Compound & Symmetry & Case & Functional & Ionization energy [eV] \\
\hline
cubic aluminum phosphide & - & (110) surface plane, 15.6 Å thick film & revPBE+D3(BJ) & 5.65 \\
Si & Ia-3 & (001) surface, 6.7 Å film, hydrogen-capped & PBE+rVV10L & 4.41 \\